monoclinic Sn<sub>2</sub>MgBaTe<sub>4</sub> (#10) by DFT-r2SCAN → avg. NN distance at the Mg site (6 neighbors) 3.149 angstrom
monoclinic MgCa<sub>3</sub>BaTe<sub>5</sub> (#8) by DFT-PBEsol → avg. NN distance at the Mg site (6 neighbors) 3.052 angstrom